* dissociation of adsorbed COOH into CO$_{2}$* and H* on Al-terminated ZrAl$_{3}$(110) (D0₂₃ structure): r²SCAN+rVV10//rev-vdW-DF2 (remark: not checked against measurements) reaction energy with each species adsorbed separately -0.06 eV
* the reaction Hf(CH3O)(MeCp)2* → Hf(MeCp)2* + CH3O* on Si-terminated HfSi(210) (axes b < c < a): RPBE//rev-vdW-DF2 (remark: this method puts whole depositions too far uphill) reaction energy with each species adsorbed separately 0.83 eV
* amorphous HfO$_{2}$ with 6.7 OH groups per square nanometer, reaction O-AlMe2* + H2O → O-AlMe(OH)* + CH4 (co-reactant's ligand exchange; following O-H* + AlMe3 → O-AlMe2* + CH4; the grafted Al is bonded to one O and one OH of the surface), 1.19 nm² cell: RPBE//r²SCAN+rVV10 (remark: not checked against measurements; one patch of a glass that a learned potential made; other bonds change too) overall reaction energy, from separated reactants to separated products -0.82 eV, E(adsorbed products) − E(separated reactants), before desorption -0.73 eV, product desorption energy -0.09 eV
* non-crystalline HfSiO$_{4}$, reaction Si-O + HCl → Si-Cl + H-O of one molecule with one Si-O bond, at one 1.6 Å bond picked for a low product, with the attacked Si bonded to 4 O, and the leaving O to 2 Si at an angle of 130° to the bond: r²SCAN+rVV10 (remark: this method missed its lab check on reaction energies; a learned potential made the glass; the search is unsure in glasses with a metal; the molecule splits at another bond first; the attacked bond doesn't fully break) ΔE$_{rxn}$ (vs. free molecule + empty glass, negative = favourable) -0.64 eV
* non-crystalline InGaZnO$_{4}$, reaction Ga-O + HBr → Ga-Br + H-O of one molecule with one Ga-O bond, at one 2 Å bond picked for a low transition state, with the attacked Ga bonded to 5 O, and the leaving O to 2 Ga and 2 In at angles of 93°, 100° and 121° to the bond: PBE0-D3(BJ) on r²SCAN+rVV10 geometries (remark: the same calculation in r2SCAN+rVV10 missed its lab check on reaction energies; a learned potential made the glass; other bonds change too; the search is unsure in glasses with a metal; the molecule falls apart with no barrier; the attacked bond doesn't fully break; includes a lasting rearrangement of the glass) ΔE$_{rxn}$ (vs. free molecule + empty glass, negative = favourable) -0.80 eV
* H-transfer step from adsorbed CHCHCHCHCH to the Rh(100) surface, CHCHCHCHCH* → CHCHCCHCH* + H*: RPBE//rev-vdW-DF2 (remark: not checked against measurements) reaction energy with each species adsorbed separately -0.39 eV
* the reaction SiH2I2* → SiHI2* + H* on Si-terminated CoSi2(111) precovered with 9.0 Cl per nm², 1.12 nm² cell: r²SCAN+rVV10//rev-vdW-DF2 (remark: not checked against measurements; the surface itself rearranges; may include a further rebuilding of the surface) reaction energy with each species adsorbed separately 0.71 eV
* elementary step *SiBrI → *SiI + *Br on the Si/Ti-terminated (131) facet of TiSi$_{2}$ (C54 structure, a < b < c): r²SCAN+rVV10//rev-vdW-DF2 (remark: not checked against measurements; a bond is so stretched that an adsorbate may be little more than its pieces) reaction energy with each species adsorbed separately -0.49 eV
* CHCHCCHCH* dissociation into CHCHCCH* and CH* on Ir(100): rev-vdW-DF2 (remark: not checked against measurements) reaction energy with each species adsorbed separately -0.13 eV
* ZrBr* → Zr* + Br* step on ZrSi$_{2}$(021) terminated by Si (axes c < a < b): r²SCAN+rVV10//rev-vdW-DF2 (remark: this method puts whole depositions too far uphill) reaction energy with each species adsorbed separately 0.59 eV
* SiH$_{2}$I$_{2}$* → SiH$_{2}$I* + I* on Ru/Si-terminated CsCl-type RuSi(110) with 14.4 Si/nm² preadsorbed, 0.97 nm² cell: RPBE//rev-vdW-DF2 (remark: not checked against measurements; the surface itself rearranges) reaction energy with each species adsorbed separately -0.68 eV
* HCHO* dissociation to HCO* + H* on C$_{2}$H$_{5}$/Ru(0001) with 5.9 C$_{2}$H$_{5}$ species/nm², 1.02 nm² cell: rev-vdW-DF2 (remark: not checked against measurements; the layer rearranges into a higher form than its reference, and a lower one may exist; an adsorbed state may be short-lived) reaction energy with each species adsorbed separately -0.39 eV
* clean Ge(001)-(2×1), reaction GeH4(g) → GeH3* + H* (dissociative adsorption; GeH3 goes to the B atom and H to the Ge atom) at the two atoms of one dimer (bare Ge and bare B), 2.56 nm² cell: RPBE//r²SCAN+rVV10 (remark: not checked against measurements; one fragment hasn't reached its own site; other bonds change too) product energy referenced to the separated reactants -0.63 eV
* AlHF(ads) → AlH(ads) + F(ads) on Al-terminated NiAl(100): rev-vdW-DF2 (remark: this method puts whole depositions too far uphill) reaction energy with each species adsorbed separately -0.28 eV
* (10$\bar{1}$0) face of beta-Si$_{3}$N$_{4}$ carrying 4.5 NH$_{2}$ and 4.5 NH groups per square nanometer, etch step (*N)3Si(NH2) + HCl(g) → (*N)2SiCl(NH2) + *NH (HCl breaking the Si-N back bond), 1.32 nm² cell: r²SCAN+rVV10 (remark: not checked against measurements) relative energy of the product (separated reactants = 0) 0.46 eV, product energy relative to the separated reactants at the best site found 0.34 eV
* CH$_{3}$N(C)CHCNC* dissociation into CH$_{3}$N(C)CHC* and CN* on Co(0001): r²SCAN+rVV10//rev-vdW-DF2 (remark: not checked against measurements) reaction energy with each species adsorbed separately -0.55 eV
* amorphous SiBCN with 8% H (modelled as Si28B24N54C8H10), reaction B-C + HBr → B-Br + H-C of one molecule with one B-C bond, lowest found in a search over such bonds: r²SCAN on r²SCAN+rVV10 geometries (remark: the same calculation in r2SCAN+rVV10 missed its lab check on reaction energies; the glass is a bond-switching model; this glass's gap and easiest reactions may be those of defects) ΔE$_{rxn}$ (vs. free molecule + empty glass, negative = favourable) -1.07 eV
* reaction Al(C2H5)2(acac)* → Al(C2H5)(acac)* + C2H5* on Al/Cu-terminated θ-CuAl2(101), acac: acetylacetonate: RPBE//rev-vdW-DF2 (remark: this method puts whole depositions too far uphill) reaction energy with each species adsorbed separately -0.62 eV
* a-SiO$_{2}$ surface, OH coverage 4.1 nm⁻², etch step (*O)2Si(OH)2 + HF(g) + NH3(g) → (*O)SiF(OH)2 + *OH + NH3(g) (HF breaking the Si-O back bond, with NH3 as the proton's relay), at a site where one Si atom starts bonded to O at 1.60, O at 1.63, O at 1.64, O at 1.64 Å, 1.45 nm² cell: ωB97M-V//r²SCAN+rVV10 with a CCSD(T) cluster correction (remark: not checked against measurements; one patch of a glass that a learned potential made; one site of one small amorphous model; the surface is metastable, as it has a lower form) net reaction energy including product desorption, relative to the separated reactants -0.49 eV, energy of the adsorbed products relative to the separated reactants, before desorption -1.15 eV
* surface dissociation step RuH$_{2}$(PF$_{3}$)$_{3}$* + * → RuH(PF$_{3}$)$_{3}$* + H* on Al/Ru-terminated RuAl(110): r²SCAN+rVV10//rev-vdW-DF2 (remark: this method puts whole depositions too far uphill; the slab's lower magnetic state isn't used) reaction energy with each species adsorbed separately -0.32 eV
* adsorbate-free Ta(110), reaction TiCl3* → TiCl2* + Cl* (further dissociation; following TiCl4 → TiCl3* + Cl*; the grafted Ti is bonded to four Ta of the surface), 1.23 nm² cell: r²SCAN+rVV10 (remark: not checked against measurements) ΔE$_{rxn}$ -0.12 eV, reaction energy to the product at the most stable site found -0.23 eV
* dissociation of adsorbed CH$_{3}$OH into adsorbed CH$_{3}$O and H on I-precovered Mo(110) (6.2 I atoms per nm²), 1.12 nm² cell: rev-vdW-DF2 (remark: not checked against measurements) reaction energy with each species adsorbed separately -1.38 eV
* otherwise H-passivated Ge(001)-2×1 surface, reaction PH2* + H* → PH* + H2(g) (elimination from an adsorbed fragment; the group's H leaves with the other site's H) at neighbouring atoms of two dimers in one row (Ge-PH2 and Ge-H), 2.56 nm² cell: HSE06-D3(BJ)//r²SCAN+rVV10 (remark: not checked against measurements; its electronic state is in doubt; the path's product lies well above the lowest) energy change of reaction up to the adsorbed products 2.07 eV, product desorption energy 0.06 eV
* H-transfer step from adsorbed CH$_{2}$CHC to the Pt(111) surface, CH$_{2}$CHC* → CHCHC* + H*: rev-vdW-DF2 (remark: not checked against measurements) reaction energy with each species adsorbed separately 0.37 eV
* bond cleavage in CHCHCHCCCH* yielding CHCHCHCC* and CH* on a hexagonal MoSi$_{2}$(10$\bar{1}$1) surface terminated by Si atoms: optB88-vdW//rev-vdW-DF2 (remark: not checked against measurements) reaction energy with each species adsorbed separately -0.17 eV
* the reaction Ti(CH3)(NH2)Cp2* → Ti(CH3)Cp2* + NH2* on N/Ti-terminated TiN(100): RPBE//rev-vdW-DF2 (remark: this method puts whole depositions too far uphill) reaction energy with each species adsorbed separately 0.94 eV
* otherwise H-passivated Ge(001)-2×1 surface, reaction SiH2Cl2(g) → SiHCl2* + H* (dissociative adsorption; SiHCl2 goes to the Sn atom and H to the Ge atom) at the two atoms of one dimer (bare Ge and bare Sn), 2.56 nm² cell: HSE06-D3(BJ)//r²SCAN+rVV10 (remark: not checked against measurements; one fragment hasn't reached its own site; other bonds change too; the product isn't quite the equation's) product energy referenced to the separated reactants -0.73 eV
* the reaction SiH3Cl* → SiH3* + Cl* on Ni/Si-terminated NiSi(111) precovered with 1.9 (Cp) per nm², 1.54 nm² cell: r²SCAN+rVV10//rev-vdW-DF2 (remark: not checked against measurements; an adsorbed state may be short-lived) reaction energy with each species adsorbed separately -1.40 eV
* adsorbate-free GaP(110), etch step (*F)(*PH)GaF2 → the surface without it + GaF3(g) (GaF3 leaving; once the site has reacted with 3 HF), 1.25 nm² cell: HSE06-D3(BJ)//r²SCAN+rVV10 (remark: not checked against measurements; it's only for a move to another site) ΔE to the adsorbed final state, prior to desorption 0.05 eV
* adsorbate-free Cu(111), reaction C5H5* → C5H4* + H* (ligand's decomposition on a metal; following CpH → C5H5* + H), 0.88 nm² cell: RPBE//r²SCAN+rVV10 (remark: not checked against measurements) ΔE$_{rxn}$ 1.21 eV
* hydrogenated silicon-rich silicon nitride (SRN, a-SiN:H, H atomic fraction 13%) represented by Si$_{52}$N$_{56}$H$_{16}$, reaction Si-Si + H2 → Si-H + H-Si of one molecule with one Si-Si bond, at one 2.43 Å bond picked as typical, with the attacked Si bonded to 1 H, 2 N and 1 Si, and the leaving Si to 3 N and 1 Si at angles of 91°, 98° and 145° to the bond: r²SCAN on r²SCAN+rVV10 geometries (remark: the same calculation in r2SCAN+rVV10 missed its lab check on reaction energies; the glass is a bond-switching model) ΔE$_{rxn}$ (vs. free molecule + empty glass, negative = favourable) 0.09 eV
* surface step H$_{2}$* + I* → HI* + H* over Si/Ti-terminated Ti$_{5}$Si$_{3}$(0001): rev-vdW-DF2 (remark: not checked against measurements; the program warned about an electronic state) reaction energy with each species adsorbed separately 1.14 eV